Simulation summary

## N2 dissociation (N2* → 2 N*) on Mo(110) with 7.1 preadsorbed NH per nm², slab cell with a surface area of 1.12 nm²
harmonic transition-state theory on RPBE//rev-vdW-DF2 results
remark: the layer has a lower arrangement that the search missed; the layer rearranges into a higher form than its reference, and a lower one may exist; the search may have missed a lower arrangement of the layer
log10 of the forward rate constant in s⁻¹ (200 °C): 5.7
log10 of the forward rate constant in s⁻¹ (300 °C): 7.0
log10 of the forward rate constant in s⁻¹ (400 °C): 7.9
log10 of the backward rate constant in s⁻¹ (300 °C, per site at unit coverages): -9.7

## transfer of the cyclo-CH2CHCHCHCHCH ligand from the Ru adatom of Ru(cyclo-CH2CHCHCHCHCH)* to the Ru(10-11) surface
harmonic transition-state theory on r2SCAN+rVV10//rev-vdW-DF2 results
remark: the same calculation in rev-vdW-DF2 missed its lab check on barriers; the barrier may be too low, as DFT didn't follow the whole path
log10 of the forward rate constant in s⁻¹ (200 °C): 5.9
log10 of the forward rate constant in s⁻¹ (300 °C): 7.2
log10 of the forward rate constant in s⁻¹ (400 °C): 8.0
log10 of the backward rate constant in s⁻¹ (300 °C, per site at unit coverages): 5.5

## reaction Me-amd* + HI* → HMe-amd* + I* on Ir(111), HMe-amd: N,N'-dimethylacetamidine, Me-amd: N,N'-dimethylacetamidinate
harmonic transition-state theory on rev-vdW-DF2 results
remark: this method missed its lab check on barriers
log10 of the forward rate constant in s⁻¹ (200 °C, per site at unit coverages): 9.4
log10 of the forward rate constant in s⁻¹ (300 °C, per site at unit coverages): 9.8
log10 of the forward rate constant in s⁻¹ (400 °C, per site at unit coverages): 10.0
log10 of the backward rate constant in s⁻¹ (300 °C, per site at unit coverages): -1.0

## the reaction Rh(CH2CHCH2)* + O* → Rh* + CH2CH(CH2)O* on Rh(211)
harmonic transition-state theory on r2SCAN+rVV10//rev-vdW-DF2 results
remark: the same calculation in rev-vdW-DF2 missed its lab check on barriers; the slab's lower magnetic state isn't used
log10 of the forward rate constant in s⁻¹ (200 °C, per site at unit coverages): -9.4
log10 of the forward rate constant in s⁻¹ (300 °C, per site at unit coverages): -5.6
log10 of the forward rate constant in s⁻¹ (400 °C, per site at unit coverages): -3.0
log10 of the backward rate constant in s⁻¹ (300 °C, per site at unit coverages): 7.4